Computed values

cubic Bi$_5$S$_8$ in No. 216, $\mathrm{P_{S}}$ defect (3-fold site), sublattice concentration 1/16 by HISS (remark: doubtful: the cells may differ in a second way, such as a distortion that only some of them made, so their differences needn't come from the stated change) => N(E) within ~0.4 eV of E$_F$ 0.153 states/eV per atom
rhombohedral Pt$_4$CuSe$_8$ in No. 166, neutral $\mathrm{Pt_{i}}$ defect, 26-site supercell by PBEsol => N(E) within ~0.4 eV of E$_F$ 0.285 states/eV per atom
HfVS$_2$Se$_2$, neutral $\mathrm{Va_{S}}$ defect (next to 1 Hf and 2 V) in a sheet, 36-site supercell by PBEsol => N(E) within ~0.4 eV of E$_F$ 0.433 states/eV per atom, DOS spin polarization near E$_F$ 43.73 %, net spin magnetization integrated over the cell 7.834 μB, maximum local spin moment 1.309 μB
trigonal B$_3$N$_2$As in No. 156, neutral $\mathrm{N_{i}}$ defect, 48-site supercell by r2SCAN+SOC => N(E) within ~0.4 eV of E$_F$ 0.050 states/eV per atom
monoclinic Zr$_3$MoRu$_2$Si$_3$ in No. 8, $\mathrm{Ta_{Zr}}$ defect (site 1 of 2), sublattice concentration 1/9 by rMS-RPBEl => N(E) within ~0.4 eV of E$_F$ 0.372 states/eV per atom
monoclinic Mg$_6$InGa$_5$ in No. 12 by HSE06 => N(E) within ~0.4 eV of E$_F$ 0.295 states/eV per atom
tetragonal La$_2$Pt$_4$AlGe$_3$ in No. 115, neutral $\mathrm{V_{Pt}}$ defect (site 1 of 3), 30-site supercell by HSEsol => N(E) within ~0.4 eV of E$_F$ 0.410 states/eV per atom
L10 AuCu, $\mathrm{Ge_{Au}}$ defect, x_Ge = 6.25% by PBEsol => N(E) within ~0.4 eV of E$_F$ 0.300 states/eV per atom
tetragonal CuIn$_2$ in No. 142, neutral $\mathrm{Cu_{In}}$ defect (10-fold site), 24-site supercell by r2SCAN => N(E) within ~0.4 eV of E$_F$ 0.305 states/eV per atom
orthorhombic AgSn$_5$ in No. 69 by HSE06 => N(E) within ~0.4 eV of E$_F$ 0.375 states/eV per atom
monoclinic Sc$_6$SiSe$_3$S$_2$ in No. 12, $\mathrm{Ti_{Sc}}$ defect (site 2 of 2), sublattice concentration 1/18 by r2SCAN => N(E) within ~0.4 eV of E$_F$ 0.458 states/eV per atom
pyrochlore manganese pyroantimonate by PBEsol (remark: not the ground state) => N(E) within ~0.4 eV of E$_F$ 0.161 states/eV per atom, DOS spin polarization near E$_F$ 90.10 %, maximum local spin moment 4.365 μB
tetragonal Ta$_3$W$_4$Mo in No. 123 by HSE06 => N(E) within ~0.4 eV of E$_F$ 0.471 states/eV per atom
monoclinic Zr$_4$GeP$_2$ in No. 11 by HSE06 => N(E) within ~0.4 eV of E$_F$ 0.359 states/eV per atom
tetragonal IrCoAl$_2$ in No. 123 by PBEsol => N(E) within ~0.4 eV of E$_F$ 0.348 states/eV per atom, DOS spin polarization near E$_F$ 8.31 %, maximum local spin moment 0.321 μB
monoclinic NbW$_3$S$_6$Te$_2$ in No. 8, neutral $\mathrm{V_{S}}$ defect (site 3 of 6), 24-site supercell by r2SCAN+D3(BJ) (remark: doubtful: the average over energy may be far from the value at the Fermi level itself, and can even change the other way) => N(E) within ~0.4 eV of E$_F$ 0.160 states/eV per atom
monoclinic BaGe$_6$ in No. 11, $\mathrm{Cs_{Ba}}$ defect, sublattice concentration 1/4 by r2SCAN => N(E) within ~0.4 eV of E$_F$ 0.299 states/eV per atom
trigonal HfTaSSe$_3$ in No. 156, neutral $\mathrm{V_{Hf}}$ defect, 24-site supercell by MS0 => N(E) within ~0.4 eV of E$_F$ 0.585 states/eV per atom
tetragonal LaAc in No. 123 by LAK => N(E) within ~0.4 eV of E$_F$ 1.524 states/eV per atom
PtPd3Te8 in C2/m, P substituting for Te (site 2 of 3), 1 in 24 by rev-vdW-DF2 => N(E) within ~0.4 eV of E$_F$ 0.444 states/eV per atom
USb in Fm-3m, Zr substituting for U, 1 in 16 by PBEsol => N(E) within ~0.4 eV of E$_F$ 3.135 states/eV per atom, DOS spin polarization near E$_F$ 81.24 %, net spin magnetization integrated over the cell 38.74 μB, maximum local spin moment 2.240 μB
Ag5AuCu10 in Immm by r2SCAN => N(E) within ~0.4 eV of E$_F$ 0.264 states/eV per atom, mixing energy relative to Au$_3$Cu$_5$ and Ag$_3$Cu$_5$ in the Cmmm structure -0.790 meV/atom
monoclinic ordered GaAs$_{0.5}$Sb$_{0.5}$ in No. 4 by PBEsol => N(E) within ~0.4 eV of E$_F$ 0.390 states/eV per atom
ScTeS2 in P21/m by r2SCAN+rVV10 (remark: doubtful) => N(E) within ~0.4 eV of E$_F$ 0.184 states/eV per atom